Formula, System, Method, Remark, Result
surface step Ir(chd)* → Ir* + chd* on the Ir(211) surface, "chd: 1,3-cyclohexadiene", harmonic transition-state theory on rev-vdW-DF2, "this method missed its lab check on barriers; the barrier may be too low, as DFT didn't follow the whole path; the barrier may be far too high, as the path may not begin at the reactant's lowest pose; the saddle is mainly another motion than the bond's breaking", "log₁₀ of the forward rate constant kf (s⁻¹) at 200 °C 2.0; log₁₀ of the forward rate constant kf (s⁻¹) at 300 °C 3.9; log₁₀ of the forward rate constant kf (s⁻¹) at 400 °C 5.2; log10 of the reverse rate coefficient in s⁻¹ per surface site at 300 °C, for unit coverages of the reacting species 3.2"
NH3* → NH2* + H* on Ru(10-15) precovered with 0.6 cymene nm⁻², "1.69 nm² cell, cymene: p-cymene", harmonic transition-state theory on RPBE//rev-vdW-DF2, "the barrier may be too high, as the path starts above the reactants' lowest state; the search may have missed a lower arrangement of the layer", "log₁₀ of the forward rate constant kf (s⁻¹) at 200 °C 4.2; log₁₀ of the forward rate constant kf (s⁻¹) at 300 °C 5.7; log₁₀ of the forward rate constant kf (s⁻¹) at 400 °C 6.7; log10 of the reverse rate coefficient in s⁻¹ per surface site at 300 °C, for unit coverages of the reacting species -0.1"
reaction Cu(P(CH3)3)(acac)* → Cu(P(CH3)3)* + acac* on Al-terminated θ-CuAl2(001) precovered with 21.9 Cu per nm², "1.83 nm² cell, acac: acetylacetonate", harmonic transition-state theory on rev-vdW-DF2, "this method missed its lab check on clean surfaces' barriers; the surface itself rearranges; a bond is so stretched that an adsorbate may be little more than its pieces; the layer rearranges into a lower form than its reference; an adsorbed state may be short-lived; it may split as it lands; the saddle has no imaginary mode on a rigid slab; counts from the reactant's rearranged layer; the layer is metastable; may be too fast, as any rise to the separated fragments isn't counted", log₁₀ of the forward rate constant kf (s⁻¹) at 200 °C 8.4; log₁₀ of the forward rate constant kf (s⁻¹) at 300 °C 9.1; log₁₀ of the forward rate constant kf (s⁻¹) at 400 °C 9.6
reaction SiH3CH3* → CH3* + SiH3* on Ru/Si-terminated CsCl-type RuSi(110) precovered with 2.1 tmm per nm², "0.97 nm² cell, tmm: trimethylenemethane", harmonic transition-state theory on rev-vdW-DF2, this method missed its lab check on clean surfaces' barriers; it may split as it lands; the surface itself rearranges, log₁₀ of the forward rate constant kf (s⁻¹) at 200 °C -9.3; log₁₀ of the forward rate constant kf (s⁻¹) at 300 °C -5.4; log₁₀ of the forward rate constant kf (s⁻¹) at 400 °C -2.8
dissociation of adsorbed MoCl5 into adsorbed MoCl4 and Cl on Cl-precovered Mo(321) (7.2 Cl atoms per nm²), A = 1.11 nm², harmonic transition-state theory on optB88-vdW//rev-vdW-DF2, "the same calculation in rev-vdW-DF2 missed its lab check on clean surfaces' barriers; the layer rearranges into a higher form than its reference, and a lower one may exist; the barrier may be too high, as the path starts above the reactants' lowest state; no saddle was found on the path", log₁₀ of the forward rate constant kf (s⁻¹) at 200 °C 9.2; log₁₀ of the forward rate constant kf (s⁻¹) at 300 °C 9.9; log₁₀ of the forward rate constant kf (s⁻¹) at 400 °C 10.4
reaction Rh(EtCp)(cod)* → Rh(cyclo[C(CHCH3)CHCHCHCH])(cod)* + H* on Rh(211) precovered with 7.9 O per nm², "1.78 nm² cell, cod: 1,5-cyclooctadiene", harmonic transition-state theory on r2SCAN+rVV10//rev-vdW-DF2, "the same calculation in rev-vdW-DF2 missed its lab check on clean surfaces' barriers; the barrier may be too high, as the path starts above the reactants' lowest state; the surface itself rearranges; the layer rearranges into a higher form than its reference, and a lower one may exist; the slab's lower magnetic state isn't used; may be too fast, as any rise to the separated fragments isn't counted", log₁₀ of the forward rate constant kf (s⁻¹) at 200 °C -0.2; log₁₀ of the forward rate constant kf (s⁻¹) at 300 °C 2.0; log₁₀ of the forward rate constant kf (s⁻¹) at 400 °C 3.7
reaction Zr(Cp)* + H* → Zr* + CpH* on Al-terminated D023-ZrAl3(110), -, harmonic transition-state theory on rev-vdW-DF2, "this method missed its lab check on barriers; a lower minimum lies just before the saddle; only an estimate, as no saddle converged", "log10 of the forward rate constant in s⁻¹ at 200 °C, per site at unit coverages -25.0; log10 of the forward rate constant in s⁻¹ at 300 °C, per site at unit coverages -18.3; log10 of the forward rate constant in s⁻¹ at 400 °C, per site at unit coverages -13.7"
the reaction Si2Cl6* → SiCl2SiCl3* + Cl* on Si-terminated CoSi2(111) precovered with 5.4 Co per nm², 1.12 nm² cell, harmonic transition-state theory on r2SCAN+rVV10//rev-vdW-DF2, "the same calculation in rev-vdW-DF2 missed its lab check on clean surfaces' barriers; may include the slab's own magnetism; the saddle is mainly another motion than the bond's breaking; may be too fast, as any rise to the separated fragments isn't counted", log₁₀ of the forward rate constant kf (s⁻¹) at 200 °C 11.5; log₁₀ of the forward rate constant kf (s⁻¹) at 300 °C 11.6; log₁₀ of the forward rate constant kf (s⁻¹) at 400 °C 11.7; log10 of the reaction probability per gas-surface collision at 300 °C 0.0
dissociation of adsorbed Ni(CO)4 into adsorbed Ni(CO)3 and CO on the Ni/Si-terminated NiSi(111) surface already bearing 6.9 CO per nm², A = 1.16 nm², harmonic transition-state theory on optB88-vdW//rev-vdW-DF2, "the same calculation in rev-vdW-DF2 missed its lab check on clean surfaces' barriers; the surface itself rearranges; the layer rearranges into a higher form than its reference, and a lower one may exist; may be too fast, as any rise to the separated fragments isn't counted", "log₁₀ of the forward rate constant kf (s⁻¹) at 200 °C 4.8; log₁₀ of the forward rate constant kf (s⁻¹) at 300 °C 5.7; log₁₀ of the forward rate constant kf (s⁻¹) at 400 °C 6.3; log10 of the reactive sticking probability at 300 °C, assuming no blocking by the layer -5.6"
reaction Cu(Cp)* → Cu* + (Cp)* on Al/Cu-terminated η2-CuAl(001) (axes b < c < a), -, harmonic transition-state theory on RPBE//rev-vdW-DF2, -, "log₁₀ of the forward rate constant kf (s⁻¹) at 200 °C 5.5; log₁₀ of the forward rate constant kf (s⁻¹) at 300 °C 6.6; log₁₀ of the forward rate constant kf (s⁻¹) at 400 °C 7.4; log10 of the reverse rate coefficient in s⁻¹ per surface site at 300 °C, for unit coverages of the reacting species 9.1"
dissociation of adsorbed AlH2(CH2CHCH2) into adsorbed AlH2 and CH2CHCH2 on the Al-terminated Ni2Al3(10-11) surface, -, harmonic transition-state theory on rev-vdW-DF2, "this method missed its lab check on barriers; the barrier may be too low, as DFT didn't follow the whole path", "log₁₀ of the forward rate constant kf (s⁻¹) at 200 °C 9.5; log₁₀ of the forward rate constant kf (s⁻¹) at 300 °C 10.1; log₁₀ of the forward rate constant kf (s⁻¹) at 400 °C 10.6; log10 of the reverse rate coefficient in s⁻¹ per surface site at 300 °C, for unit coverages of the reacting species 6.2; log10 of the reaction probability per gas-surface collision at 300 °C 0.0"
the reaction Si(CH3)3(OC(CH3)(CHC(CH3)(O)))* → acac* + Si(CH3)3* on Ni(111), acac: acetylacetonate, harmonic transition-state theory on rev-vdW-DF2, this method missed its lab check on barriers, "log₁₀ of the forward rate constant kf (s⁻¹) at 200 °C 0.5; log₁₀ of the forward rate constant kf (s⁻¹) at 300 °C 2.6; log₁₀ of the forward rate constant kf (s⁻¹) at 400 °C 4.0; log10 of the reverse rate coefficient in s⁻¹ per surface site at 300 °C, for unit coverages of the reacting species 3.4; log10 of the reaction probability per gas-surface collision at 300 °C -1.4"
bond scission in SiH3N(CH3)2* giving SiH2N(CH3)2* + H* on Si-terminated tetragonal MoSi2(112) after adsorption of an additional 16.9 Si atoms nm⁻², A = 1.24 nm², harmonic transition-state theory on r2SCAN+rVV10//rev-vdW-DF2, "the same calculation in rev-vdW-DF2 missed its lab check on clean surfaces' barriers; the surface itself rearranges; the layer has a lower arrangement that the search missed; the layer rearranges into a lower form than its reference; may be too fast, as any rise to the separated fragments isn't counted", log₁₀ of the forward rate constant kf (s⁻¹) at 200 °C 1.0; log₁₀ of the forward rate constant kf (s⁻¹) at 300 °C 2.9; log₁₀ of the forward rate constant kf (s⁻¹) at 400 °C 4.2
reaction TiCpCl3* → TiCpCl2* + Cl* on Al-terminated Al3Ti(110) precovered with 5.0 C2H5 per nm², A = 1.4 nm², harmonic transition-state theory on rev-vdW-DF2, "this method missed its lab check on clean surfaces' barriers; the program warned about an electronic state; the layer rearranges into a higher form than its reference, and a lower one may exist; may be too fast, as any rise to the separated fragments isn't counted", "log₁₀ of the forward rate constant kf (s⁻¹) at 200 °C 5.7; log₁₀ of the forward rate constant kf (s⁻¹) at 300 °C 6.9; log₁₀ of the forward rate constant kf (s⁻¹) at 400 °C 7.8; log10 of the reactive sticking probability at 300 °C, assuming no blocking by the layer -6.7"
reaction HfH(cyclo[CCHCHCHCH])Cp(NH)Cl* → HfH(cyclo[CCHCHCHCH])Cp(NH)* + Cl* on Hf/N-terminated HfN(100), -, harmonic transition-state theory on rev-vdW-DF2, this method missed its lab check on barriers, "log₁₀ of the forward rate constant kf (s⁻¹) at 200 °C 10.7; log₁₀ of the forward rate constant kf (s⁻¹) at 300 °C 11.0; log₁₀ of the forward rate constant kf (s⁻¹) at 400 °C 11.2; log10 of the reverse rate coefficient in s⁻¹ per surface site at 300 °C, for unit coverages of the reacting species 9.4"
dissociation of adsorbed SiBr2Cl2 into adsorbed SiBr2Cl and adsorbed Cl on the Si-terminated (021) surface of ZrSi2 (c < a < b setting), -, harmonic transition-state theory on r2SCAN+rVV10//rev-vdW-DF2, the same calculation in rev-vdW-DF2 missed its lab check on barriers; DFT didn't follow the whole path, "log₁₀ of the forward rate constant kf (s⁻¹) at 200 °C 9.8; log₁₀ of the forward rate constant kf (s⁻¹) at 300 °C 10.3; log₁₀ of the forward rate constant kf (s⁻¹) at 400 °C 10.6; log10 of the reverse rate coefficient in s⁻¹ per surface site at 300 °C, for unit coverages of the reacting species -5.7; log10 of the reaction probability per gas-surface collision at 300 °C -3.1"